Simulation summary

We ran r²SCAN+D3(BJ) on Mg2Sc2MoWO8 in C2/m (remark: not the ground state; doubtful: the cell and its end members may not have kept one structure) and found that its energy relative to the composition-weighted average of MgScMoO₄ and MgScWO₄ in their Imma forms is -70.42 meV/atom.